DFT results

1. Al(CH3)3 adsorbed on Al-terminated RuAl(100) precovered with 2.5 acac per nm², 1.61 nm² cell, acac: acetylacetonate: optB88-vdW//rev-vdW-DF2 (remark: the same calculation in rev-vdW-DF2 missed its lab check on clean surfaces; the clean surface's cell may differ in width; it binds differently on the clean surface) change in adsorption energy from the clean surface (positive if weaker) -0.24 eV